| Compound | Symmetry | System | Method | Mean atomic volume [Å³ per atom] |
|---|---|---|---|---|
| Mg3In4N6 | P-3m1, no. 164 | - | DFT-r2SCAN | 13.9 |
| CsPtAu2Ga4 | P4/mmm, no. 123 | - | r²SCAN+rVV10 | 22.9 |
| LiZn4AuSi4F30 | P1 | - | r²SCAN+rVV10 | 10.9 |
| Ge2Si13 | P21/m, no. 11 | - | DFT-HSE06 | 20.8 |
| AgAu3Sc4O8 | P2/m | - | DFT-r2SCAN | 13.8 |
| Mo2Te3Se | R3m, no. 160 | - | r²SCAN+rVV10 | 24.4 |
| Mg2Al2Te2S3 | P-3m1, no. 164 | - | r²SCAN+rVV10 | 24.0 |
| TiTa11WSi3B14 | Pmmn, no. 59 | - | DFT-r2SCAN | 11.0 |
| PbBe3O4 | P-62c, no. 190 | - | DFT-r2SCAN | 10.4 |
| GaCrRh2O6 | C2/c, no. 15 | - | DFT-HSE06 | 10.1 |
| LaNdS2 | R-3m, no. 166 | treated as non-magnetic | DFT-r2SCAN | 24.6 |
| KBa2AlO4 | P213, no. 198 | - | DFT-r2SCAN | 17.7 |